We ran MACE-MPA-0 (machine-learned potential) on ordered ZnSn0.5Si0.5N2 (space group I-4) (+1% (001) biaxial strain) and found that its energy relative to the unstrained cell is 1.391 meV/atom and its mean in-plane stress, positive in tension is 1.795 GPa.
When 2H-tungsten diselenide (space group P63/mmc) (+1% uniaxial deformation along [11-20], cell otherwise fixed) is calculated with MACE-MPA-0+D3(BJ) (machine-learned potential), the energy relative to the unstrained cell is 1.207 meV/atom and the uniaxial stress, positive in tension is 1.838 GPa.
We ran PBEsol on kesterite-type copper zinc germanium sulfide (+3% (100) biaxial strain, out-of-plane dimension fixed) and found that its energy relative to the unstrained cell is 17.71 meV/atom and its mean in-plane stress, positive in tension is 4.865 GPa.
We ran r2SCAN on LiTlS (space group P3m1) (sheared by +1.12% between the [0001] and [1-100] axes) and found that its energy relative to the unstrained cell is 0.025 meV/atom and its shear stress is 0.025 GPa.
When ordered Mg0.5Zn0.5O (space group Cmmm) (+1% (001) biaxial strain, out-of-plane dimension fixed) is calculated with rigid-ion Morse (force field), the energy relative to the unstrained cell is 1.733 meV/atom and the mean in-plane stress, positive in tension is 2.210 GPa.
When lithium oxide (space group P42/mnm) (-3.6% (110) biaxial strain) is calculated with PET-OMat-S (machine-learned potential), the energy relative to the unstrained cell is 16.75 meV/atom and the mean in-plane stress, positive in tension is -8.366 GPa.
When ordered Hg0.4Zn0.6S0.4Te0.6 (space group R3m) (sheared by +4.5% between the [1-100] and [11-20] axes) is calculated with Stillinger-Weber (force field), the energy relative to the unstrained cell is 4.059 meV/atom and the shear stress is 1.104 GPa.
We ran r2SCAN+D3(BJ)-ATM on Be2PN3 (space group Cmc21) (uniaxial strain ∥ [001]: -0.75%) and found that its energy relative to the unstrained cell is 0.796 meV/atom and its uniaxial stress, positive in tension is -4.404 GPa.
We ran MACE-MPA-0 (machine-learned potential) on NiAuBi3 (space group P21/m) (sheared by +6.75% between the [010] and [001] axes) and found that its energy relative to the unstrained cell is 5.088 meV/atom and its shear stress is 0.909 GPa.
We ran Stillinger-Weber (force field) on ordered Cd0.25Hg0.25Zn0.5S (space group Cm) (uniaxial strain ∥ [010]: +0.75%) and found that its energy relative to the unstrained cell is 0.373 meV/atom and its uniaxial stress, positive in tension is 0.734 GPa.
When Al3B3As4Sb2 (space group P3m1) (+0.75% (0001) biaxial strain) is calculated with AM05 (remark: doubtful: the k-mesh, or the interpolation on it, may be too coarse), the energy relative to the unstrained cell is 0.567 meV/atom and the mean in-plane stress, positive in tension is 0.759 GPa.
We ran r2SCAN+D3(BJ) on tetragonal yttrium niobate (space group I41/a) (uniaxial strain ∥ [001]: -0.75%) and found that its energy relative to the unstrained cell is 0.434 meV/atom and its uniaxial stress, positive in tension is -1.526 GPa.
We ran PBEsol on Li2TlAlSe4 (space group I-4) (-2% (001) biaxial strain) and found that its energy relative to the unstrained cell is 2.127 meV/atom and its mean in-plane stress, positive in tension is -0.707 GPa.
When stannite-type copper zinc germanium selenide (-2% (001) biaxial strain) is calculated with LDA, the energy relative to the unstrained cell is 4.710 meV/atom and the mean in-plane stress, positive in tension is -1.791 GPa.
We ran SevenNet-l3i5 (machine-learned potential) on Sc3S2 (space group R-3m) (+1.2% uniaxial strain along [0001]) and found that its energy relative to the unstrained cell is 0.746 meV/atom and its uniaxial stress, positive in tension is 1.028 GPa.
We ran r2SCAN on LaBN2 (space group R-3m) (-2.25% (10-10) biaxial strain, out-of-plane dimension fixed) and found that its energy relative to the unstrained cell is 14.93 meV/atom and its mean in-plane stress, positive in tension is -6.332 GPa.
We ran r2SCAN on Mg2ZnO3 (space group P4/nmm) (+1.5% uniaxial strain along [100]) and found that its energy relative to the unstrained cell is 1.765 meV/atom and its uniaxial stress, positive in tension is 4.136 GPa.
We ran PET-OMat-S (machine-learned potential) on Ti4PtLi (space group P4/mmm) (-2.4% (110) biaxial strain, out-of-plane dimension fixed) and found that its energy relative to the unstrained cell is 9.718 meV/atom and its mean in-plane stress, positive in tension is -3.959 GPa.
When InGaAl4P2As4 (space group Cm) (+3% (100) biaxial strain, out-of-plane dimension fixed) is calculated with GFN1-xTB (tight binding), the energy relative to the unstrained cell is 16.78 meV/atom and the mean in-plane stress, positive in tension is 3.840 GPa.
We ran PBEsol on MgZr3 (space group I4/mmm) (+1.5% biaxial strain in the (001) plane, other dimensions held) and found that its energy relative to the unstrained cell is 5.919 meV/atom and its mean in-plane stress, positive in tension is 2.817 GPa.
When 15R-zinc sulfide (uniaxial strain ∥ [1-100]: -1.5%) is calculated with r2SCAN, the energy relative to the unstrained cell is 1.329 meV/atom and the uniaxial stress, positive in tension is -1.440 GPa.
When trigonal selenium (space group P3121) (+0.8% (11-20) biaxial strain) is calculated with PBEsol+D3 (remark: doubtful: it relaxed to a cell whose proportions differ from the given one's by over 8%), the energy relative to the unstrained cell is 0.754 meV/atom and the mean in-plane stress, positive in tension is 0.758 GPa.
We ran rVV10 on Se2S (space group C2) (-0.5% biaxial strain in the (010) plane) (remark: doubtful: it relaxed to a cell whose proportions differ from the given one's by over 8%) and found that its energy relative to the unstrained cell is 0.250 meV/atom and its mean in-plane stress, positive in tension is -0.313 GPa.
When ordered As2Se1.5Te1.5 (space group Cm) (-3% (100) biaxial strain) is calculated with PET-OMAD-S+D3(BJ) (machine-learned potential), the energy relative to the unstrained cell is 10.99 meV/atom and the mean in-plane stress, positive in tension is -2.531 GPa.
We ran SevenNet-l3i5 (machine-learned potential) on ordered Cd0.5Zn0.5Se (space group R3m) (-2% (0001) biaxial strain) and found that its energy relative to the unstrained cell is 5.654 meV/atom and its mean in-plane stress, positive in tension is -1.713 GPa.
We ran r2SCAN on ordered Mg0.25Cd0.25Zn0.5S (space group R3m) (uniaxial strain ∥ [11-20]: -1.2%) and found that its energy relative to the unstrained cell is 0.687 meV/atom and its uniaxial stress, positive in tension is -0.849 GPa.
When zinc-blende beryllium sulfide (space group F-43m) (+1.5% (110) biaxial strain) is calculated with SevenNet-0+D3(BJ) (machine-learned potential), the energy relative to the unstrained cell is 3.838 meV/atom and the mean in-plane stress, positive in tension is 2.908 GPa.
When ordered Mg0.5Cd0.5S (space group P-4m2) (-1.2% (001) biaxial strain) is calculated with PET-OMat-S+D3(BJ) (machine-learned potential), the energy relative to the unstrained cell is 1.027 meV/atom and the mean in-plane stress, positive in tension is -0.584 GPa.
We ran r2SCAN on ordered Na1.5Li0.5SrO2 (space group Cm) (-1% (100) biaxial strain) and found that its energy relative to the unstrained cell is 1.230 meV/atom and its mean in-plane stress, positive in tension is -1.374 GPa.
We ran PBEsol on SrHfO3 (space group R-3) (-1% biaxial strain in the (0001) plane) and found that its energy relative to the unstrained cell is 2.722 meV/atom and its mean in-plane stress, positive in tension is -3.013 GPa.
When ordered AlP0.8Sb0.2 (space group I-4) (-1.5% (001) biaxial strain) is calculated with GFN1-xTB (tight binding), the energy relative to the unstrained cell is 3.039 meV/atom and the mean in-plane stress, positive in tension is -1.539 GPa.
We ran r2SCAN on ordered CuIn0.5Ga0.5S2 (space group I-4) (+1.5% uniaxial deformation along [110], cell otherwise fixed) and found that its energy relative to the unstrained cell is 1.794 meV/atom and its uniaxial stress, positive in tension is 1.897 GPa.